Computed values

Within one-shot HSE06 on r2SCAN+rVV10 orbitals and geometries, a freestanding Hf0.5Zr0.5O2 membrane with (010) faces and 6 cation layers, derived from the antipolar orthorhombic Pbca polymorph (indexed on a 10.0 × 5.2 × 5.1 Å cell, Hf and Zr in alternate planes, at -3% biaxial strain, bare) (remark: not checked against measurements; the k-mesh can miss a band edge) is found to have an EA (bulk band edge, mean of both faces) of 3.23 eV. The reaction O-H* + Hf(NMe2)4 → O-Hf(NMe2)3* + HNMe2 (Hf(NMe2)4 = tetrakis(dimethylamido)hafnium) on hydroxylated monoclinic HfO2(-111), with 2.3 terminal OH and 2.3 bridging OH per nm² (1.31 nm² cell) was studied in optB88-vdW//r2SCAN+rVV10 (remark: not checked against measurements), where its adsorbed-product state energy with respect to the isolated reactants equals -2.86 eV, its ΔE_rxn (separated reactants → separated products) equals -2.45 eV and its byproduct desorption energy, E_des equals 0.41 eV. The N self-interstitial in gallium(III) nitride (charge +1, spin 1, about Cs symmetry, nucleus: Ga with 4 N at 1.90 to 1.96 Å, 1.96 Å from the atom with the most spin, mean of 3 alike) was studied in HSE06, where its nuclear quadrupole coupling constant (NQCC) of gallium-69 equals 46.6 MHz, its asymmetry of the EFG tensor equals 0.17, its atomic spin population (Voronoi partitioning) equals 0.033 electrons, its s-projected spin magnetization within the atom's PAW sphere equals 0.005 electrons, its spin-up minus spin-down p occupation in the atom's PAW sphere equals 0.024 electrons and its d-orbital spin population in the atom's PAW sphere equals 0.014 electrons. Within RPBE-D3//r2SCAN+rVV10, EtNH2 adsorbed on α-cristobalite SiO2(101) with 2.4 OSiMe3 and 2.4 OH per nm² (coverage 0.61 per nm², intact) (remark: not checked against measurements; distant slab atoms move, so it may depend on the cell's size; one of several forms of this termination) is found to have an Ead (negative values indicate attraction to the surface) of -0.79 eV.